Calculated properties

Calculations on RbCuAg2Se2 [C2/m] with DFT (r2SCAN) yield an electron effective mass of 0.42 m_0.

Calculations on C3H9ClSi [P21/m] (under an applied pressure of 1 GPa) with HSE06+D3 yield an electron effective mass of 0.55 m_0.

Calculations on Cd5ZnS2Te4 [Cm] (+3% biaxial strain in the (001) plane) with DFT (r2SCAN) yield an electron effective mass of 0.10 m_0.

Calculations on C22H18B2 [P21/c] with r2SCAN+D3(BJ) (remark: doubtful: the cell isn't fully relaxed) yield an electron effective mass of 2.00 m_0.

With DFT-PBEsol, we obtain for ScKSiSe2S2 [P21] (with the lattice vectors of KYSiSe2S2) (remark: doubtful) an electron effective mass of 1.70 m_0.

Calculations on SnK2I6 [P4/mnc] with DFT (r2SCAN) yield an electron effective mass of 0.39 m_0.

With DFT-PBEsol, we obtain for Zn2BaSi2O7 [Cmcm] ([100], [001] shear strain component = +4.5%) an electron effective mass of 0.41 m_0.

Calculations on MgKSbBr2Cl4 [C2] with SCAN+rVV10 yield an electron effective mass of 1.30 m_0.